Calculated properties

GGA-PBEsol predicts that trigonal SrV2As2 (P-3m1) (cell parameters taken from SrMn2As2) has an average distance from each atom to its closest neighbor of 2.558 Å and an average distance from the V site to its 4 nearest neighbors of 2.509 Å.
GGA-PBE gives GaAl2P3 (Imm2) (on the lattice of GaAl2As3) an average distance from each atom to its closest neighbor of 2.480 Å and an average distance from the P site to its 4 nearest neighbors of 2.483 Å.
GGA-PBE predicts that CoNi6Al (P4/mmm) (on the lattice of TiNi6Al) has an average distance from each atom to its closest neighbor of 2.512 Å and an average distance from the Co site to its 12 nearest neighbors of 2.516 Å.
GGA-PBE predicts that γ-silicon nitride (+1% (001) biaxial strain, out-of-plane dimension fixed) has an average distance from each atom to its closest neighbor of 1.827 Å, a distance from silicon to the closest atom in its first coordination shell of 1.800 Å and a largest Si–ligand distance in the first coordination shell of 1.907 Å.